compound; method; initial-state Ge-Cl bond length for the ligand that is lost [angstrom]; Σ(Wiberg-Mayer bond orders) to the leaving ligand; relaxed force constant of the cleaved bond, before cleavage [N/m]; Bader fragment charge of the leaving ligand before dissociation [e]; unrelaxed electronic dissociation energy [kJ/mol]
gas-phase reaction GeCl(OiPr)3 → Ge(OiPr)3 + Cl; PBE0-D3(BJ); 2.155; 0.81; 228; -0.58; 424
the gas-phase reaction GeCl3(OMe) → GeCl2(OMe) + Cl; PBE0-D3(BJ); 2.124; 0.87; 262; -0.52; 384
gas-phase reaction GeCl3I → GeCl2I + Cl; PBE0-D3(BJ); 2.122; 0.89; 264; -0.50; 360
gas-phase reaction GeCl4 → GeCl3 + Cl; PBE0-D3(BJ); 2.113; 0.90; 276; -0.50; 371